Formula  Case  Method  Remark  Minimum C–Ni separation [Å]  avg. Voronoi volume (C solutes) [Å³]
C in the asymmetric 52.2° Σ75 GB with boundary planes (3 -4 0) and (2 -11 10) in CsCl-structure NiAl  lowest arrangement found, 1.63 solute atoms per nm²  r²SCAN  the solute changed the boundary's structure  1.91  8.0